DFT results

(110) tetragonal Hf2MgZr surface [P4mm], slab thickness = 10.9 Å | HSE06 | electron work function 3.80 eV
(010) orthorhombic Pd5Rh surface [Cmmm], slab thickness = 11.6 Å | rMS-RPBEl | electron work function 4.83 eV
(110) monoclinic Ga5Mg surface [C2/m], slab thickness = 11.0 Å | LDA | electron work function 4.37 eV
CaAu2Si2 [I4/mmm], (100) surface, 6.5 Å film | r2SCAN+SOC | electron work function 4.18 eV
(100) tetragonal BeCa2N2 surface [I4/mmm], slab thickness = 5.3 Å | PBEsol | electron work function 3.47 eV
IrTa, (101)-oriented film, ~11 Å thick ({210} of the parent cubic lattice), outermost Ir replaced by Rh | mBEEF | electron work function 4.43 eV
(101) tetragonal TiY8 surface [I4/mmm], slab thickness = 8.8 Å | PBEsol | electron work function 2.93 eV
(10-11) rhombohedral N4Sc3Zr2 surface [R-3m], slab thickness = 5.5 Å | HISS | electron work function 3.57 eV
(001) orthorhombic Ag3Au2 surface [Immm], slab thickness = 7.2 Å | PBEsol | electron work function 4.34 eV
ScNi8P2 [C2/m], (001) surface, 20.2 Å film | r2SCAN+rVV10 | electron work function 4.67 eV
(11-20) hexagonal AsN2SZr4 surface [P-6m2], slab thickness = 8.4 Å | PBEsol | electron work function 3.32 eV
(001) tetragonal Ba2MoO4 surface [I4/mmm], slab thickness = 13.5 Å | LDA | electron work function 1.19 eV
(10-10) AlNTi2 MAX phase surface, slab thickness = 12.8 Å | LDA | electron work function 3.71 eV
(100) tetragonal La2Sn2Sr surface [P4/mbm], slab thickness = 4.5 Å | r2SCAN+SOC | electron work function 2.54 eV
(0001) rhombohedral Au2Mg4Pd surface [R-3m], slab thickness = 21.9 Å | LDA | electron work function 3.63 eV
C3HfZr2, (10-10)-oriented film, ~11 Å thick ({211} of the parent cubic lattice), outermost C replaced by Si | r²SCAN | electron work function 4.17 eV
V5Mo3 [P4/mmm], (110) surface, 8.5 Å film | HSE06 | electron work function 4.73 eV
CoFe3Ni, (11-20)-oriented film, t ≈ 7 Å, outermost Fe atoms replaced with Al | PBEsol | electron work function 4.26 eV
(11-20) rhombohedral CoCu2Pt2 surface [R3m], slab thickness = 4.0 Å | r²SCAN | electron work function 4.64 eV
Al3Zr2, (110)-oriented film, ~9 Å thick ({210} of the parent cubic lattice), outermost Al replaced by Sn | HSE06 | electron work function 3.72 eV
(010) orthorhombic GeNiV surface [Pnma], slab thickness = 7.2 Å | HSE06 (remark: doubtful) | electron work function 4.57 eV
(001) orthorhombic CrMnV3 surface [Cmcm], slab thickness = 8.1 Å | r²SCAN | electron work function 4.79 eV
(010) monoclinic Al8GeIr2 surface [C2/m], slab thickness = 21.4 Å | rev-vdW-DF2 | electron work function 4.44 eV
(010) orthorhombic AlIn2N2P surface [Imm2], slab thickness = 7.5 Å | mBEEF | electron work function 4.18 eV
(11-20) hexagonal C2SbSnZr4 surface [P-6m2], slab thickness = 8.4 Å | r²SCAN | electron work function 3.69 eV
Ta3W2Mo3 [Immm], (010) surface, 11.2 Å film | r²SCAN | electron work function 4.73 eV
Ta2MoCo [P4/mmm], (110) surface, 4.5 Å film | PBEsol | electron work function 4.50 eV
(10-11) rhombohedral CoFe2Ni2 surface [R-3m], slab thickness = 6.4 Å | PBEsol | electron work function 4.73 eV
AuIn2 [Fm-3m], (311) surface, 7.9 Å film | PBEsol | electron work function 4.30 eV
(100) monoclinic BiIn2O5 surface [C2/c], slab thickness = 10.3 Å | BEEF-vdW (remark: doubtful: the cell's symmetry or starting geometry may have kept it from a lower structure) | electron work function 5.89 eV
(110) Heusler AlFe2Mn surface, slab thickness = 4.0 Å | vdW-DF-cx (remark: not the ground state) | electron work function 4.56 eV
Al2VO5 [Cmcm], (001) surface, 14.3 Å film | N12 | electron work function 5.24 eV